wurtzite GaN (P63mc), V_N^× center, calculated in a cell of 36 atoms by DFT-PBEsol (remark: doubtful: the moment doesn't fit the electron count, so bands are partly filled on this k-mesh) → M_tot per cell 0.551 Bohr magnetons, max. atomic spin moment ms 0.047 Bohr magnetons
CoNiCu (Imm2), (010) surface, 5.3 Å film by DFT-PBEsol → ⟨dNN⟩ 2.434 Å, separation of the film's two opposite outermost atomic planes 3.539 Å, minimum interatomic distance 2.416 Å
Bi2Sb4Se3Te6 (C2/m), 2D form, N = 2 layers by PBE+D3(BJ) → effective mass of electrons 0.09 m0
SrHfSb2 (R-3m), Si_Sb center, 1/14 substitution by DFT-PBEsol → average DOS within approximately ±0.4 eV of the Fermi level 0.276 states/eV per atom
(10-10)-oriented NiFe surface (R-3m), d_slab = 4.3 Å by DFT-PBE (remark: doubtful: it includes the strain energy of another functional's geometry) → surface energy per unit area 2.6 J/m2
Hf3C2N (I4/mmm), V_Hf^× center (next to 5 C and 1 N), 30-site supercell, all Δμ = 0 relative to the elemental phases by DFT-PBEsol → formation energy E_f 7.8 eV
FeAs2 (Pnnm), Co_Fe center, 1/8 substitution by DFT-PBEsol → lattice parameter along the a axis 5.232 Å, unit-cell edge length b 5.900 Å, lattice parameter c 2.857 Å, average of the 6 shortest interatomic distances from the doping site 2.351 Å, relative change in mean atomic volume 0.270 %
(10-11)-oriented KSbO3 surface (R-3), d_slab = 9.1 Å by DFT-PBEsol → E_vac − E_VBM 4.7 eV
ordered In0.5Al0.5N (P3m1), Al_i^× center, 36-site supercell, all Δμ = 0 relative to the elemental phases by DFT-PBEsol → formation energy E_f 3.9 eV
(100)-oriented HfZrN surface (Cmmm), d_slab = 15.0 Å by DFT-r2SCAN → ⟨dNN⟩ 2.222 Å, separation of the film's two opposite outermost atomic planes 14.04 Å, minimum interatomic distance 2.141 Å
ordered Ta0.5Nb0.5C (R-3m), Nb_Ta^× center, calculated in a cell of 28 atoms by DFT-PBEsol → average DOS within approximately ±0.4 eV of the Fermi level 0.337 states/eV per atom
K2MnTe2 (Ibam), Sb substituting for Te, 25% Sb by DFT-PBE → calculated largest Eg near the Fermi energy 0.296 eV, calculated HOMO-LUMO gap 0.000 eV
Fe2RuPb (Fm-3m), (110) surface, 8.7 Å film by DFT-PBE → electron work function 4.3 eV
ordered Sn0.25Si0.75 (R-3m) by AM05 → average DOS within approximately ±0.4 eV of the Fermi level 0.099 states/eV per atom
Mn3Fe2RuAs3 (Amm2) by PBE+rVV10L (remark: doubtful: it includes the strain energy of another functional's geometry) → mixing energy relative to MnFeAs and MnRuAs in the P-62m structure 4.873 meV/atom
(110)-oriented B1 AlN surface, d_slab = 17.2 Å by PET-OMat-S (machine-learned potential) → surface energy per unit area 3.1 J/m2